First-principles data

When ordered Ga₀.₅Al₀.₅Bi (P-4m2) is calculated with PBE (remark: without LO-TO splitting), the highest optical phonon frequency at Γ is 275 1/cm.

We ran LDA on MnCuCd₂ (P4/mmm) and found that its magnetization M is 0.96 μB per atom.

We ran PBEsol on ordered Hf₀.₅Zr₀.₅O₂ (R-3m) (at 3 GPa) and found that its conduction-band effective mass is 0.82 m₀.

We ran LDA on potassium iodide (KI) (Fm-3m) and found that its VRH shear modulus G is 7.48 GPa, its Young's modulus (Voigt–Reuss–Hill average) is 19.53 GPa, its elastic constant C11 is 42.24 GPa, its elastic constant C12 is 3.86 GPa and its elastic constant C44 is 3.50 GPa. In experiments on KI (Fm-3m), the shear modulus is 6.21 GPa, the Young's modulus is 14 GPa, the C11 is 27 GPa (NaCl type, single crystal), the C12 is 4.5 GPa (NaCl type, single crystal, 298 K) and the C44 is 3.69 GPa (rocksalt).

When ordered Ge₀.₃Si₀.₇ (I-4m2) is calculated with optB88-vdW (remark: doubtful: it includes the strain energy of another functional's geometry), the heat of formation is 0.02 eV atom⁻¹.

We ran LAK on Hf₂TiSiO₈ (I-4m2) and found that its volume per atom is 11.6 Å³ per atom.

We ran PBEsol+U on Sr₂HfGeO₆ (Fm-3m) and found that its volume per atom is 12.3 Å³ per atom.

When Ti₄ZnPbC₂ (P-6m2) is calculated with MACE-MPA-0 (machine-learned potential), the bulk modulus B_0 is 142 GPa.

We ran PET-MAD-S 1.6 (machine-learned potential) on VWN₂ (Imm2) (-3% uniaxial strain along [100], other dimensions held) and found that its E_strained − E_unstrained is 15.49 meV per atom and its stress along the uniaxial loading direction (positive for tension) is -18.30 GPa.

When CrRuCuGa (P4mm) (at 12 GPa) is calculated with r2SCAN, the DOS within ~0.4 eV of E_F is 0.581 states/eV per atom and the maximum local spin moment is 3.452 μB.

We ran rev-vdW-DF2 on Ge₂Ga₂Te₅ (P-3m1) and found that its heat of formation is -0.13 eV atom⁻¹.

When CaCu5-type LaCo5 (P6/mmm) is calculated with MS2, the magnetization M is 1.25 μB per atom. Experimentally, LaCo5 (P6/mmm) has a saturation moment per atom of 1.18 μB (CaCu5 type, 4.2 K).

When Ba2PbZrO6 (P4/mmm) is calculated with HSE06@PBE, the theoretical electronic band gap is 3.09 eV.

When BaSrTi₂Se₆ (P4/mmm) (at 2 GPa) is calculated with PBE, the volume per atom is 25.0 Å³ per atom.

When SrCaZrPtO6 (Pmmm) is calculated with PBEsol, the heat of formation is -2.42 eV atom⁻¹.

We ran WC on D03 Fe₃Ga and found that its magnetization M is 1.45 μB per atom.